crystal	space group	method	remark	magnetic moment [μB per atom]
OsSbTe	P21/c	r2SCAN+rVV10	-	0.0
Th3Co13B2	P6/mmm, hexagonal	r²SCAN	the magnetic order is undecided	0.8
MnCo2CuInSi	Pmmn	r²SCAN	the magnetic order is undecided	0.9
Sr3Nb2CS4	Cmmm	r²SCAN	-	0.0
Tl3FeI5	Pmma	r2SCAN+U+rVV10	-	0.0
ZnSn2Sb2	P3m1, trigonal	r2SCAN+rVV10	-	0.0
Co3NiSn2	P3, trigonal	r²SCAN	the magnetic order is undecided	0.9
Ti15VO24	P1, triclinic	r2SCAN+U	the magnetic order is undecided	0.0
Pr2Cd6O8(O2)	P21/c, monoclinic	r²SCAN	4f moments left out	0.0
CuFeCrO3	P-1, triclinic	r2SCAN+U	-	0.0
YSn2TaN4	I-42m	r2SCAN+rVV10	-	0.0
Nb4B	R-3m, rhombohedral	r²SCAN	-	0.0
Ga3N2	P-4m2, tetragonal	r²SCAN	-	0.0
VP2O7	P21, monoclinic	r2SCAN+U	the magnetic order is undecided	0.1
Cd3Se2S	Cc, monoclinic	HSE06+D3	-	0.0
Sr3HfO5	P4/mmm	r²SCAN	-	0.0